MgCaSi2P4 (I-4) / PBEsol (remark: doubtful) / average electronic part of the relative permittivity 10.60 / polarization-averaged long-wavelength refractive index 3.256
ordered In0.5Al0.25Ga0.25Se (P1) / r2SCAN / average electronic part of the relative permittivity 8.640 / polarization-averaged long-wavelength refractive index 2.939
Ag3K3Sb2 (R-3m) / PBEsol (remark: doubtful) / average electronic part of the relative permittivity 9.406 / polarization-averaged long-wavelength refractive index 3.067
WMg2CaO6 (R3) / r2SCAN+D3(BJ) / average electronic part of the relative permittivity 3.834 / polarization-averaged long-wavelength refractive index 1.958 / signed birefringence (nε − nω) -0.037
SrBaGeSe4 (Pm) / PBEsol (remark: doubtful) / average electronic part of the relative permittivity 6.484 / polarization-averaged long-wavelength refractive index 2.546
BaHN (I4mm) / r2SCAN / average electronic part of the relative permittivity 4.518 / polarization-averaged long-wavelength refractive index 2.126 / signed birefringence (nε − nω) -0.092
NbAlBa2O6 (Fm-3m), under 3 GPa pressure / LDA / average electronic part of the relative permittivity 4.987 / polarization-averaged long-wavelength refractive index 2.233 / signed birefringence (nε − nω) 0.000
ordered NaAuBaTe0.5Se1.5 (P1) / PBEsol / average electronic part of the relative permittivity 6.090 / polarization-averaged long-wavelength refractive index 2.468